DFT results

compound	space group	method	remark	density of states within about 0.2 eV of the Fermi level [states/eV per atom]
PbCuNi$_2$	Pmmn, #59	PBEsol	doubtful: the average over energy may be far from the value at the Fermi level itself, and can even change the other way	0.559